{"compound": "YZrFeAl3", "space_group": "R3m", "method": "AM05", "ΔH_f [eV/atom]": -0.4}
{"compound": "rhombohedral Ba3W2O9", "space_group": "R-3m, #166", "method": "WC", "remark": "doubtful: it includes the strain energy of another functional's geometry", "ΔH_f [eV/atom]": -2.7}